compound & symmetry & functional & result & observed \\
\hline
Br$_6$LiSb & R$\bar{3}$ & HSEsol & calculated least direct gap 1.96 eV; density 4.44 g/cm³; energy above competing phases 43 meV/atom & - \\
Hf$_7$N$_4$O$_8$ & P$\bar{1}$ & hybrid DFT (HSE06) & calculated least direct gap 4.03 eV & - \\
FeO$_4$Sb & I4$_1$md & r2SCAN+U & calculated least direct gap 2.00 eV & - \\
ClCuSe$_2$ & I2$_1$2$_1$2$_1$ & hybrid DFT (HSE06) & calculated least direct gap 1.68 eV & ClCuSe2 (P21/c): optical gap = 1.6 eV (single crystal, 298 K, spectral reflectance) \\
BrO$_2$Ta & Cmcm & hybrid DFT (HSE06) & calculated least direct gap 2.85 eV & - \\
AsCuNa$_2$ & Cmcm & DFT (PBE) & calculated least direct gap 0.69 eV & - \\
CuHf$_2$N$_3$ & Cmc2$_1$ & hybrid DFT (HSE06) & calculated least direct gap 2.72 eV; density 9.06 g/cm³; energy above competing phases 266 meV/atom & - \\
FeLiO$_4$V & Cmcm & DFT (r2SCAN) & calculated least direct gap 0.70 eV & - \\